First-principles data

crystal  symmetry  functional  calculated bandgap [eV]
C17H15NO5  P-1, no. 2  HSE06 hybrid DFT  3.44
HfFeCo2  R-3m  HSE06 hybrid DFT  0.00
V4SbSe8  I-4m2  HSE06 hybrid DFT  0.00
WNi3Pt12  P4/mmm, no. 123  r2SCAN meta-GGA  0.00
LaCuFeO4(O2)  P1  HSE06 hybrid DFT  2.20
LiAmSe2  R-3m, no. 166  HSE06 hybrid DFT  0.89
Ni2RhP  Cmcm, no. 63  HSE06 hybrid DFT  0.00
YMgIr  P-62m, no. 189  r2SCAN meta-GGA  0.00